First-principles data

According to HSE06, Na6TeSeH2 in Fm-3m, No. 225 has a hole eff. mass (directional harmonic avg.) of 0.900 m0, a G_VRH of 20.58 GPa, an E_VRH of 50.40 GPa, a formation energy referenced to the Pm-3m phases of Na3TeH and Na3SeH of 7.532 meV/atom, a ν_VRH of 0.225 and a v_L (polycrystal) of 4.467 km/s.
At the PBEsol level, Zr2NbVO8F2 in Cm, No. 8 (remark: doubtful) shows a hole eff. mass (directional harmonic avg.) of 6.283 m0.
According to MVS, NaAlSe2 in I-42d, No. 122 has a hole eff. mass (directional harmonic avg.) of 0.725 m0.
At the r2SCAN level, ordered ZrS1.5Se0.5 in Pmn21, No. 31 shows a hole eff. mass (directional harmonic avg.) of 0.363 m0.
According to OFR2, MgCd2S2Te in P3m1, No. 156 has a hole eff. mass (directional harmonic avg.) of 0.275 m0.
At the rVV10 level, a 2D sheet of ZrPt2S2Se4 in Cm, No. 8 (2 layers) shows a hole eff. mass (directional harmonic avg.) of 5.729 m0.
According to r2SCAN, Ta2O3 in R-3 has a hole eff. mass (directional harmonic avg.) of 1.569 m0.
At the SCAN level, LiMgInO3 in Imm2, No. 44 (remark: doubtful) shows a hole eff. mass (directional harmonic avg.) of 1.166 m0.
According to SCAN, ordered MgS0.2Te0.8 in I-4m2, No. 119 has a hole eff. mass (directional harmonic avg.) of 0.524 m0.
At the PBEsol level, CaMgTeSO8 in P3m1, No. 156 (remark: doubtful) shows a hole eff. mass (directional harmonic avg.) of 3.508 m0.
According to r2SCAN+SOC, MgAl2GeN4 in I-42m, No. 121 (remark: doubtful) has a hole eff. mass (directional harmonic avg.) of 0.743 m0.
At the TASK level, CrAsTe in P213 shows a hole eff. mass (directional harmonic avg.) of 0.280 m0 and a maximum spin magnetic moment on a single atom of 3.420 μ_B.